Simulation summary

orthorhombic BaIBr in Pnma, orthorhombic
functional: r2SCAN+rVV10
volume per atom: 36.9 Å³ per atom

hexagonal HfMgS₂ in P6₃/mmc, hexagonal
functional: r²SCAN
volume per atom: 17.1 Å³ per atom

rhombohedral PtRaI₆ in R3̄, rhombohedral
functional: r2SCAN+rVV10
magnetic moment per atom: 0.00 μ_B/atom

HgTa3S6 in P6322, no spin
functional: r²SCAN
volume per atom: 26.2 Å³ per atom

orthorhombic NiCaGe in Pnma, orthorhombic
functional: r²SCAN
crystallographic density D_x: 5.33 g cm⁻³
cohesion energy: 4.08 eV/atom
total DOS at the Fermi energy: 0.63 per eV per atom

tetragonal FeSrO₄ in I4₁/amd, tetragonal
functional: GGA-PBE
calculated energy gap: 0.96 eV

monoclinic In₃CuAs₂Se₂ in Pm, monoclinic
functional: r2SCAN+rVV10
formation energy: -0.43 eV/atom

tetragonal AlIr₄Fe₃ in P4/mmm, tetragonal
functional: r²SCAN
highest magnetic moment on any atom: 3.45 μB
saturation magnetic polarisation J_s: 0.53 T
magnitude of the spin polarization at the Fermi level: 4 %
min(E_non-FM) − E_FM: -91 meV per magnetic atom

rhombohedral La₂CBr₂ in R3̄m, rhombohedral
functional: r²SCAN
crystallographic density D_x: 5.10 g cm⁻³
cohesion energy: 5.03 eV/atom

CsLuCuSe3 in Cmcm
functional: r2SCAN+rVV10
relative contribution of selenium p orbitals to the density of states at the Fermi energy: 69 %

orthorhombic Au₃Tm in Pmmn, orthorhombic
functional: GGA-PBE
formation energy: -0.74 eV/atom

tetragonal FeAgTl₂Br₆ in I4/m, tetragonal
functional: r2SCAN+rVV10
crystallographic density D_x: 6.10 g cm⁻³
cohesion energy: 2.92 eV/atom

hexagonal LuO₃H₃
functional: r²SCAN
magnetic moment per atom: 0.00 μ_B/atom

CsRe3Te3 in P63/m
functional: r2SCAN+rVV10
formation energy: -0.15 eV/atom

NaMoF4 in I41md
functional: r²SCAN
magnetic moment per atom: 0.00 μ_B/atom

orthorhombic VInO₃ in Pmmn, orthorhombic
functional: r²SCAN
formation energy: -2.09 eV/atom